At the PBE+D3 level, a 2D form of As (arsenic) (ε$_{biax}$ = +1% in plane) shows a theoretical band gap of 0.38 eV.

According to MACE-MPA-0 (machine-learned potential), In2AlAs2P [P3m1] (at 3 GPa) has a volume of 25.3 Å³/atom.

According to DFT (PBE), Ca2ZrVS6 [P-3m1] has a density of 3.037 g/cm³, a mean distance to the nearest neighbour of 2.503 Å, a lattice constant a of 6.615 Å, a lattice constant c of 5.984 Å and a mean distance from the Ca site to its 9 nearest neighbours of 3.195 Å.

According to DFT (PBE), a sheet of SnGaSbSe4 (remark: doubtful) has an electron affinity of 4.58 eV.